{"formula": "Al4GaP3Se3", "sg": "Pmm2", "xc": "optB88-vdW", "remark": "doubtful: it includes the strain energy of another functional's geometry", "mixing enthalpy with respect to Pmm2 Ga₅P₃Se₃ and Pmm2 Al₅P₃Se₃ [meV per atom]": -8.917}